First-principles data

- MoN2Ti (space group P-6m2): PET-OMAD-S (machine-learned potential) (remark: without LO-TO splitting) top optical phonon 605 cm-1